Computed values

The (100) face of Ni3Ge [I4/mmm, No. 139] (slab thickness = 9.0 Å) was studied in PBEsol, where its density of states within about 0.2 eV of the Fermi level equals 0.956 states/eV per atom.

Within HSE06, the (110) face of Ti4IrCu [P4/mmm, No. 123] (slab thickness = 6.4 Å) is found to have a density of states within about 0.2 eV of the Fermi level of 0.634 states/eV per atom.